Calculations on Mg (P63/mmc) with r2SCAN yield an E_form of 0.01 eV per atom.
Calculations on tetragonal Fr2CaH4 (I4/mmm, tetragonal) with r2SCAN yield a mh (∥ ab) of 0.77 m0 and a mh* (∥ c) of 7.1 m0.
Calculations on orthorhombic AuPSe (Pca21, orthorhombic) with r²SCAN+rVV10 yield an electron effective mass of 0.33 m0.
With r²SCAN+rVV10 shifted to the HSE06 gap, we obtain for monoclinic ordered Rb0.5K1.5NpSe3 (C2/m, monoclinic) a theoretical excess of the optical onset over the energy gap of 0.13 eV, a direct absorption onset at α = 10 μm⁻¹ of 2.95 eV, an optical absorption coefficient for vertical transitions at a wavelength of 589 nm of 3.4 per μm and an ideal solar cell efficiency for a 0.5 μm thick absorber with direct absorption only of 23.6 %.
Calculations on Bi3CoO7 (Ama2) with r²SCAN+U yield a V/N of 13.2 A^3/atom.
Calculations on tetragonal LaYCo4P4 (P4/mmm, tetragonal) with r2SCAN yield an avg. Bader charge (La) of 1.56 e, an avg. Bader charge (Y) of 1.73 e, an avg. Bader charge (Co) of 0.04 e and an avg. Bader charge (P) of -0.86 e.
Calculations on monoclinic Mn2F7 (C2/c, monoclinic) with r²SCAN+U+rVV10 yield a nearest-neighbour bond length d(Mn–F) of 1.72 Å.
Calculations on tetragonal CaAu2Sn2 (P4/nmm, tetragonal) with r2SCAN yield a DOS at the Fermi level of 0.33 per eV per atom.